First-principles data

- Hf3Ti2C2N3 [Imm2]: DFT (r2SCAN) density of states N(E) averaged over approximately E_F ± 0.4 eV 0.296 states/eV per atom
- ScNbC2 [P6_3/mmc, hexagonal], tungsten-for-scandium substitution (WSc), 1 in 8: optPBE-vdW density of states N(E) averaged over approximately E_F ± 0.4 eV 0.369 states/eV per atom
- Co5Ni3Ag2 [P3m1, trigonal]: DFT (PBEsol) density of states N(E) averaged over approximately E_F ± 0.4 eV 1.010 states/eV per atom, spin polarisation in the vicinity of the Fermi level -63.96 %, maximum spin magnetic moment on a single atom 1.760 μ_B
- D022 NbPd3 [I4/mmm], Ca substituting for Nb, 1 in 9: DFT (r2SCAN) density of states N(E) averaged over approximately E_F ± 0.4 eV 0.452 states/eV per atom
- SrY3Zn4 [P4/mmm, tetragonal], neutral zinc-on-strontium antisite (ZnSr), 32-atom cell: DFT (r2SCAN) density of states N(E) averaged over approximately E_F ± 0.4 eV 0.700 states/eV per atom
- Mg3Y3Ir2Au [P-62m, hexagonal]: DFT (PBEsol) density of states N(E) averaged over approximately E_F ± 0.4 eV 0.620 states/eV per atom
- TaNb7As2P6 [Cm, monoclinic], neutral niobium-site vacancy (VNb) (site 2 of 7), 32-atom cell: DFT (r2SCAN) density of states N(E) averaged over approximately E_F ± 0.4 eV 0.420 states/eV per atom
- Ti4WRu3 [P4/mmm], Ta substituting for Ti (8-fold site), 1 in 16: DFT (PBEsol) density of states N(E) averaged over approximately E_F ± 0.4 eV 0.537 states/eV per atom
- In6Al2N5P3 [Cm, monoclinic]: HISS density of states N(E) averaged over approximately E_F ± 0.4 eV 0.009 states/eV per atom
- Ca3Cu2Al7 [C2/m]: DFT (PBEsol) (remark: doubtful: it relaxed to a cell whose proportions differ from the given one's by over 8%) density of states N(E) averaged over approximately E_F ± 0.4 eV 0.386 states/eV per atom
- ZnCu3Sn3SiP8 [C2, monoclinic]: WC density of states N(E) averaged over approximately E_F ± 0.4 eV 0.422 states/eV per atom
- SnGe7 [Pm], neutral Ge vacancy (site 9 of 14), 32-atom cell: hybrid DFT (HSE06) (remark: doubtful: a label or description may not fit the structure that was computed) density of states N(E) averaged over approximately E_F ± 0.4 eV 0.139 states/eV per atom
- Ba4Ca5 [I4/mmm, tetragonal], neutral interstitial calcium (Ca_{i}), 27-atom cell: r²SCAN+D4 density of states N(E) averaged over approximately E_F ± 0.4 eV 1.474 states/eV per atom
- Ni2In-type MnCoGe, aluminum-for-germanium substitution (AlGe), 1 in 12: DFT (r2SCAN) density of states N(E) averaged over approximately E_F ± 0.4 eV 0.484 states/eV per atom, spin polarisation in the vicinity of the Fermi level -7.28 %, M_tot per cell 51.46 μ_B, maximum spin magnetic moment on a single atom 3.650 μ_B
- NbVB [I4/mmm, tetragonal], neutral boron-site vacancy (v_{B}), 30-atom cell: vdW-DF3-opt1 density of states N(E) averaged over approximately E_F ± 0.4 eV 0.539 states/eV per atom
- WC-type RuB, zinc-for-ruthenium substitution (ZnRu), 5.56% Zn: DFT (PBEsol) density of states N(E) averaged over approximately E_F ± 0.4 eV 0.315 states/eV per atom
- Sr2Cu4GeP3 [P-4m2, tetragonal], neutral copper-site vacancy (VCu) (site 2 of 3), 40-atom cell: DFT (PBEsol) density of states N(E) averaged over approximately E_F ± 0.4 eV 0.324 states/eV per atom
- Ca3LaNi8 [R3m, rhombohedral]: HISS density of states N(E) averaged over approximately E_F ± 0.4 eV 0.413 states/eV per atom
- TiNbWN3 [P3m1], neutral N vacancy (next to 3 Nb and 3 Ti), 24-atom cell: GAM density of states N(E) averaged over approximately E_F ± 0.4 eV 0.416 states/eV per atom
- CrIr3 [Pm-3m, cubic], niobium-for-iridium substitution (NbIr), 4.17% Nb: DFT (r2SCAN) density of states N(E) averaged over approximately E_F ± 0.4 eV 0.721 states/eV per atom, spin polarisation in the vicinity of the Fermi level 29.04 %, M_tot per cell 12.71 μ_B, maximum spin magnetic moment on a single atom 2.503 μ_B
- CuNiIrS4 [Imma, orthorhombic]: HSEsol (remark: doubtful: the average over energy may be far from the value at the Fermi level itself, and can even change the other way) density of states N(E) averaged over approximately E_F ± 0.4 eV 0.213 states/eV per atom
- NiCu8 [I4/mmm, tetragonal], manganese-for-copper substitution (MnCu) (next to 10 Cu and 2 Ni), 1 in 24: DFT (PBEsol) density of states N(E) averaged over approximately E_F ± 0.4 eV 0.379 states/eV per atom, spin polarisation in the vicinity of the Fermi level -3.48 %, M_tot per cell 3.919 μ_B, maximum spin magnetic moment on a single atom 3.405 μ_B
- NiAs-type TiSe, magnesium-for-titanium substitution (MgTi), 1 in 18: DFT (r2SCAN) density of states N(E) averaged over approximately E_F ± 0.4 eV 0.734 states/eV per atom
- Sr2Rh4Sn3Sb [C222, orthorhombic], gallium-for-tin substitution (GaSn) (5-fold site), 1 in 9: hybrid DFT (HSE06) density of states N(E) averaged over approximately E_F ± 0.4 eV 0.387 states/eV per atom
- TiSnS2Se2 [Imm2], Sb substituting for Ti, 1 in 6: TM density of states N(E) averaged over approximately E_F ± 0.4 eV 0.274 states/eV per atom
- Pt2In3 [P-3m1], Zr substituting for In (6-fold site), 1 in 18: DFT (r2SCAN) density of states N(E) averaged over approximately E_F ± 0.4 eV 0.268 states/eV per atom
- α′-Ag3In [Pm-3m], Pd substituting for In, 1 in 8: DFT (PBEsol) density of states N(E) averaged over approximately E_F ± 0.4 eV 0.292 states/eV per atom
- Fe9O10 [P-1, triclinic], neutral interstitial iron (Fe_{i}), 38-atom cell: DFT (LDA) (remark: not the ground state) density of states N(E) averaged over approximately E_F ± 0.4 eV 0.745 states/eV per atom, spin polarisation in the vicinity of the Fermi level -51.86 %, M_tot per cell 76.1 μ_B, maximum spin magnetic moment on a single atom 3.620 μ_B
- ScMnCo2C [P2/m, monoclinic], rhodium-for-cobalt substitution (RhCo), 1 in 12: DFT (r2SCAN) density of states N(E) averaged over approximately E_F ± 0.4 eV 0.654 states/eV per atom, spin polarisation in the vicinity of the Fermi level -3.96 %
- Hf4S2Se5Te [P3m1, trigonal]: DFT (LDA) density of states N(E) averaged over approximately E_F ± 0.4 eV 0.164 states/eV per atom
- Sc5Pd4Si6 [C2/m, monoclinic]: DFT (PBEsol) density of states N(E) averaged over approximately E_F ± 0.4 eV 0.337 states/eV per atom
- PtZn3 [Pm-3m, cubic], neutral zinc-site vacancy (VZn), 32-atom cell: DFT (r2SCAN) density of states N(E) averaged over approximately E_F ± 0.4 eV 0.295 states/eV per atom